V15SbSi8O56 [No. 146] was studied in HSE06, where its calculated energy band gap equals 3.92 eV.
Li2NiOF2 [No. 129] was studied in HSE06, where its calculated energy band gap equals 4.73 eV.